hexagonal CoGa6Ge2 in P-62m / r2SCAN meta-GGA / calculated density: 6.93 g cm⁻³ / energy relative to competing phases: 155 meV per atom / E_coh per atom: 3.21 eV/atom / Fermi-level density of states: 0.28 per eV per atom
orthorhombic ScInTe3 in Cmc21 / rev-vdW-DF2 / calculated density: 5.68 g cm⁻³ / Fermi-level density of states: 0.178 per eV per atom
monoclinic RuVTe3 in P21/m / r²SCAN+rVV10 / calculated density: 7.03 g cm⁻³ / energy relative to competing phases: 256 meV per atom / E_coh per atom: 4.07 eV/atom / Fermi-level density of states: 0.40 per eV per atom
SiS in Cmc21 / optB86b-vdW / calculated density: 2.26 g cm⁻³ / energy relative to competing phases: 63 meV per atom [measured: SiS (phase not stated): density 1.85 g/cm³]